Calculated properties

The recoil ejection of SiH from the surface of initially bare Si(100), with buckled dimers (p(2×2)), then modified (added HBr: 0.8 per nm²) (kick along the outward normal to the group SiH as a whole, which has 3 Si-Si bonds to the surface and whose Si lies 2.02 Å below the highest atom, 1.18 nm² cell at 0 K, one trajectory after a recoil of 8.174 eV) was studied in r²SCAN molecular dynamics, where its force on SiH at 100.93 fs (positive back toward the surface) equals 0.43 eV/Å, its force on SiH at 127.48 fs (positive back toward the surface) equals 0.38 eV/Å, its force on SiH at 161.19 fs (positive back toward the surface) equals 0.12 eV/Å, its force on SiH at 198.42 fs (positive back toward the surface) equals 0.39 eV/Å and its force on SiH at 260.73 fs (positive back toward the surface) equals 0.13 eV/Å.

Within rev-vdW-DF2, the MoSi2(112) surface reaction SiH2I2* → SiH2I* + I* (tetragonal structure, Si-terminated slab, 5.6 at./nm² of preadsorbed I) (supercell area of 1.24 nm²) (remark: this method missed its lab check on clean surfaces' barriers; the barrier may be far too high, as the path may not begin at the reactant's lowest pose; the surface itself rearranges; the layer rearranges into a higher form than its reference, and a lower one may exist; the search may have missed a lower arrangement of the layer; it binds differently on the clean surface) is found to have an ETS(covered) − ETS(clean), both relative to the gas phase of 1.22 eV.

AlBrI2 on Al-terminated D0₂₃-ZrAl3(110) was studied in rev-vdW-DF2 (remark: this method missed its lab check on binding energies; some starts fell apart, so it may be short-lived), where its harmonic Gibbs free energy of adsorption at 10 Pa and 200 °C equals -1.21 eV, its harmonic Gibbs free energy of adsorption at 10 Pa and 300 °C equals -0.94 eV and its harmonic Gibbs free energy of adsorption at 10 Pa and 400 °C equals -0.67 eV.

A substitutional vanadium impurity at the silicon site in beta-Si3N4 (charge 0, spin 1/2, about Cs symmetry, nucleus: Si with 4 N at 1.71 to 1.74 Å, 2.96 Å from the atom with the most spin, mean of 2 alike) was studied in DD-PBE0 on HSE06 geometries (remark: the isotropic part lacks core polarization), where its ²⁹Si isotropic hyperfine coupling constant equals -20.5 MHz and its ²⁹Si anisotropic hyperfine parameter b (with A∥ = a + 2b) equals -1.65 MHz.

Within ωB97M-V/SMD//B3LYP-D4, the splitting of the Ge-Ge bond by HF under aqueous conditions in the GeH2(GeH3)-GeH3 cluster representing germanium (no further explicit waters, etchant at 1 mol/L, direct path with no adduct) (remark: this method missed its lab check; the change with temperature is unreliable; ωB97M-V's barriers for Ge and SiGe are far above those from measured etch rates) is found to have a Gibbs energy of activation at 80 °C taken as the largest increase from the reactants or any preceding minimum of 199.2 kJ mol⁻¹ and a log10 k (Eyring, per bond, k in s⁻¹, 80 °C, 1 M etchant) of -16.6.

Within rev-vdW-DF2//r²SCAN+rVV10, the reaction O-Ti(NMe2)3* + H2O → O-Ti(NMe2)2(OH)* + HNMe2 (co-reactant's ligand exchange; following O-H* + Ti(NMe2)4 → O-Ti(NMe2)3* + HNMe2; the grafted Ti is bonded to two O and one OH of the surface) on amorphous Ta2O5 with 4.7 OH groups per square nanometer (1.27 nm² supercell) (remark: not checked against measurements; one patch of a glass that a learned potential made) is found to have an adsorption energy of the reactant before it reacts (negative values mean binding) of -0.81 eV and an E(separated products, best site found) − E(separated reactants) of -1.10 eV.

Within r²SCAN+rVV10, adsorbed Sb cluster of size n = 6 on Ag(111) (energetically best arrangement flat on the substrate) is found to have a minimum Sb-Sb interatomic distance in the cluster of 2.84 Å, a shortest distance to a surface Ag atom of 2.81 Å, a cluster charge by Bader (QTAIM) partitioning of 0.24 e, a μ_spin(cluster), Hirshfeld of 0.0 μB and a metal–support adhesion energy of the whole cluster, with the free cluster held in its adsorbed shape (positive if bound) of 8.64 eV.

A complex of a substitutional aluminum impurity at the silicon site and a substitutional nitrogen impurity at the oxygen site (Al_Si–N_O) in zircon-type HfSiO4 (charge +1, spin 1/2, about C1 symmetry, nucleus: O with 1 Si at 1.63 Å and 2 Hf at 2.16 to 2.29 Å, 2.65 Å from the atom with the most spin) was studied in r²SCAN on HSE06 geometries (remark: this charge is never the stable one; in a test radical the isotropic part was over 25% off the all-electron value), where its a_iso(¹⁷O) equals -4.95 MHz and its ¹⁷O anisotropic HFCC A_aniso (A∥ = A_iso + 2A_aniso) equals -2.97 MHz.

An ordered monolayer of the carboxylic acid C19H38O2 (R-COOH → RCOO* + H*, R = octadecyl, H* on a surface anion) on uncoated beta-Ga2O3(010) (3-molecule cell, 4.37 molecules/nm²) was studied in r²SCAN+rVV10 on rev-vdW-DF2 geometries (remark: not checked against measurements; the uncoated surface has a lower, rebuilt form), where its reaction energy per molecule relative to the uncoated surface and gas-phase molecules (negative = favorable) equals -4.05 eV.

Within ωB97M-V/SMD//B3LYP-D4 with 12 explicit outer waters, the formation of [SiO2(C6H5O3)(OH)]²⁻ from [SiO2(OH)2]²⁻ and C6H6O3 in aqueous solution with release of H2O (ligand, in any protonation state: maltolate) (remark: not checked against measurements, and ωB97M-V/SMD's mean absolute error on binding constants is 2.5 log units; a structure keeps a stray imaginary mode) is found to have a decimal logarithm of the equilibrium constant K at 25 °C of 1.0 and a ΔrG⦵(25 °C) of -5.5 kJ mol⁻¹.

A surface Co atom (bonded to 9 Co, and to Si of the adsorbate; level with the adsorbate-free surface's top heavy atom) beside the adsorbed product of the step SiH3(NiPr2) → SiH3* + NiPr2* on clean Co(0001) (at a coverage of 1.19/nm²) was studied in RPBE ΔSCF on r²SCAN+rVV10 geometries (remark: its lab check passed, but had no case like this; the product may have lower forms; about the mean of a spin-split line), where its cobalt 2p3/2 core-electron binding energy shift (ΔCEBE) from the same level in the substrate equals -0.04 eV.

Within DD-PBE0 on HSE06 geometries, Ni on Si's site in zinc-blende SiGe (F-43m) (an ordered alloy, charge -1, spin 1/2, about Cs symmetry, nucleus: Si with 4 Ge at 2.40 to 2.43 Å, 3.71 Å from the atom with the most spin, mean of 2 alike) (remark: not the lowest state that a search found; not HSE06's ground state) is found to have a net unpaired spin inside the atomic Voronoi polyhedron of 0.014 electrons.

Within TASK, substitutional Ga on an Hf site near the amorphous HfO2/amorphous InGaZnO4 interface (8-coordinated site (all O) in amorphous HfO2, 0.6 Å away from interface 2) (remark: one site in one model; shallow levels aren't counted) is found to have a thermodynamically stable charge state with EF at the valence band maximum of amorphous InGaZnO4 of 1 e and an equilibrium defect charge in the n-type limit, EF = EC of amorphous InGaZnO4 of -1 e.

an unsupported (101) nanosheet comprising 6 cationic layers of t-ZrO2 (P42/nmc) (indexed with a = 3.6 Å, b = 3.6 Å, c = 5.2 Å, clean slab, 2 Zr replaced by Sc in the middle layers, with 1 O vacancy, per 45 Å² cell) was studied in r²SCAN on r²SCAN+rVV10 geometries (remark: not checked against measurements; the doped film is only metastable; includes a rearrangement of a face), where its scandium dissolution energy (bixbyite Sc2O3 in, monoclinic ZrO2 out) equals 0.466 eV per Sc and its doping-induced change in vacuum-level offset (absolute value) equals 0.36 eV.

One impact of a neutral 25 eV Ar atom on Cl-passivated 2×1 Ge(100) surface with each dimer atom capped by a single Cl (θin = 0°, aimed 0.1 Å from the topmost atom, here Cl, along a line 0.10 Å from Cl 2.0 Å above the top and 0.69 Å from Ge in the top level, surface at 0 K, depth below the host's top atom, negative if above) was studied in r²SCAN molecular dynamics (remark: one trajectory, not a mean), where its potential energy change at 70.6 fs equals 7.29 eV, its potential energy change at 99.7 fs equals 12.46 eV, its potential energy change at 129.7 fs equals 13.14 eV, its potential energy change at 171.7 fs equals 18.11 eV and its potential energy change at 465.7 fs equals 12.85 eV.

Within rev-vdW-DF2, an ordered monolayer of the thiol C6HF5S (R-SH → RS* + H*, R = pentafluorophenyl, H* on a surface anion) on bare GaN(10-10) (2.43 molecules per nm², 2 per cell) is found to have a mean number of surface anchoring bonds of 1 per molecule and an average distance from the adsorbate's S to the surface Ga atoms it is bonded to of 2.29 Å.

A loss peak (mostly the O-H stretch of weakly hydrogen-bonded OH bonded to Si; the lower in wavenumber of 2 such) in the infrared difference spectrum (after less before, reacting groups only, field normal to the surface, 20 cm-1 line width) of the step O-H* + Mo(NMe2)4 → O-Mo(NMe2)3* + HNMe2 on Q³ α-cristobalite SiO2(101) surface (4.9 SiOH nm⁻²) (1.6 nm² surface cell) was studied in r²SCAN+rVV10 (remark: such values missed their lab check in r2SCAN+rVV10; the product may have lower forms), where its ω_harm equals 3697 cm^-1.

Within r²SCAN, Al:CdSe in the wurtzite (P6₃mc) phase at [Al] = 1.1×10²¹ cm⁻³ (6.25% of the Cd sites) (without spin-orbit coupling, r2SCAN+rVV10 cell size and shape kept as before doping, periodically spaced neutral dopants) (remark: the same calculation in HSE06 missed its lab check) is found to have an optical effective mass of electrons m*_opt of 0.470 m0 and a bare plasma frequency ωp of 1.80 eV.

Within RPBE, substitutional Zn on Ru sites at the Σ3 (111)[1-10] STGB in CsCl-structured RuAl (boundary loaded with 1.62 solute atoms per nm²) (remark: not checked against measurements) is found to have a segregation energy from the same sort of site in bulk RuAl (negative if bound) at the most stable site of -0.12 eV.

An N atom (bonded to 2 C, and to Al of the surface) of intact adsorbed pyridine on hydroxylated α-Al2O3(0001), with 5.1 terminal OH and 5.1 bridging OH per nm² (coverage 0.73 per nm²) was studied in PBEsol ΔSCF on r²SCAN+rVV10 geometries (remark: a bond of the surface opens), where its EB(N 1s) (adsorbate-free surface E_vac = 0, calibrated to one experimental line) equals 406.22 eV.

Within PBEsol ΔSCF on r²SCAN+rVV10 geometries, a C atom (bonded to 3 H and N; C-N 1.45 Å; one of 7 alike) of intact adsorbed Zr(NMe2)4 on HfO2(-111) (monoclinic, clean surface) (at a coverage of 0.76/nm²) (remark: not checked against measurements) is found to have a C 1s core-level shift (CLS) vs. gas-phase Zr(NMe2)4 C bonded to 3 H and N, mean of 8 alike atoms of -0.27 eV.

O elimination from adsorbed CO2 to adsorbed CO on Si-terminated Mo3Si(110) already carrying 3.0 CO/nm² (supercell area of 1.35 nm²) was studied in harmonic transition-state theory on optB88-vdW//rev-vdW-DF2 (remark: the same calculation in rev-vdW-DF2 missed its lab check on clean surfaces' barriers; any barrier to entering the layer is left out), where its log₁₀ of the reaction probability per gas-surface collision at 300 °C, without blocking by the layer equals -1.6.

A Cl atom (bonded to 2 Zr of the surface) of reacted WCl6 (split into Cl5W (on O and Zr) and Cl (on Zr)) on ZrO2(-111) (monoclinic, clean surface) (at a coverage of 0.75/nm²) was studied in r²SCAN ΔSCF on r²SCAN+rVV10 geometries (remark: not checked against measurements; other products may be lower), where its ΔBE(Cl 2p3/2) vs. Cl bonded to W in WCl6(g) equals -2.64 eV, its initial-state term of ΔEB(Cl 2p3/2) relative to Cl attached to W in WCl6 gas equals -1.88 eV and its core-hole screening part of the Cl 2p3/2 CLS relative to Cl bonded to W in an isolated WCl6 molecule equals -0.76 eV.

cerium-doped wurtzite ZnO (2.08% of the cation sites) with 2.08% compensating cation vacancies (zero stress, single Zn46CeO48 SQS, lowest-energy unconstrained switching path found, 48 f.u. reversed) was studied in GGA-PBEsol (remark: not checked against measurements), where its energy barrier to polarisation reversal, ΔEb equals 52.9 meV per formula unit.

Within TASK on r²SCAN+rVV10 geometries, a Pca2_1 Hf0.5Zr0.5O2(111) ferroelectric capacitor with Rh(111) electrodes under short-circuit boundary conditions (6 cation planes thick, ordered alloy, fcc Rh strained to fit the film, abrupt single-domain model, polarization counted from cubic fluorite, with 1/2 O removed and 1/2 N added for each outermost cation at its top interface, at the bottom electrode) (remark: the same calculation in r2SCAN+rVV10 missed its lab check; includes any change in the interface's bonding) is found to have a change in electron barrier height on polarisation reversal (pointing away from the electrode minus towards it) of -0.20 eV.

an N-vacancy center plus extra O in the near-interface region of the Si2N2O/Si(001) structure (0.2 Å from interface 1 on the Si side) was studied in HSE (remark: one site in one model; the defect moves or rebonds away from this site; not checked against measurements), where its passivation energy E_pass vs. molecular O2 (EF = Ev + Eg/2 of Si, exothermic if negative) equals -5.08 eV and its passivation energy ΔE_pass with H2O as precursor and H2 as by-product (negative = exothermic), EF at midgap of Si equals -2.46 eV.

An O atom (bonded to 3 Ga at 1.81 to 1.88 Å) (the higher in coupling of 2 such) in Ga-Zn-O in the amorphous phase (Ga:Zn at. ratio 5:1) (pristine, quenched model 5) was studied in HSE06 on r²SCAN geometries (remark: such values missed their lab check; a learned potential made the glass), where its ¹⁷O quadrupolar coupling constant C_Q equals 5.29 MHz.

Within r²SCAN, a (100)-oriented AlP surface (#216) (topmost Al atom on the Al-terminated side of a relaxed 19.2 Å thick (1×1) slab, other side P-terminated, cleaved between planes 1.37 Å apart) (remark: may depend on the slab's thickness) is found to have an outward displacement from the ideal bulk position of 0.02 Å, a lateral displacement relative to the bulk-terminated position of 0.01 Å, a net Bader charge of 1.10 e, a nearest Al–P separation of 2.38 Å and a site-resolved magnetic moment of 0.16 μB.

A complex of a substitutional germanium impurity at the yttrium site and a substitutional silicon impurity at the yttrium site (Ge_Y–Si_Y) in cubic Y2O3 (#206) (charge +2, C1 symmetry, further mode above the host's phonon bands: the 3rd highest of 3, largest on an O with 1 Ge, 3 Y and 4 O as neighbours) was studied in r²SCAN, where its harmonic vibrational wavenumber equals 646 cm^-1.

An In atom (bonded to 5 O; 2.89 Å from the defect) at an O vacancy holding two H (charge 0; as two H on metals; the missing O was bonded to 3 In; nearest metals In at 2.1 Å, In at 2.2 Å, In at 2.2 Å, In at 3.0 Å and In at 3.4 Å) in amorphous InGaZnO_x (In/Ga/Zn molar ratio 4/1/1) was studied in r²SCAN (remark: such values missed their lab check, which had only other elements; a learned potential made the glass), where its C_Q(¹¹⁵In) equals -146 MHz and its ηQ equals 0.82.

Within RPBE//rev-vdW-DF2, the reaction CHNH* → CNH* + H* on Al/Cu-terminated η2-CuAl(001) (axes b < c < a) is found to have an activation energy from the adsorbed reactant of 1.89 eV.

Within r²SCAN, germanium diffusing by the vacancy mechanism in VN (#187) (at a V lattice site with a paired V vacancy, rich limits bounded by the pure elements or by spontaneously forming vacancies, no competing compounds included) (remark: this method missed its lab check; a structure wasn't relaxed in its final electronic state; diffusion in real samples may be far faster) is found to have a V-rich activation energy for diffusion via equilibrium vacancies of 6.74 eV and a N-rich activation energy for diffusion via equilibrium vacancies of 4.03 eV.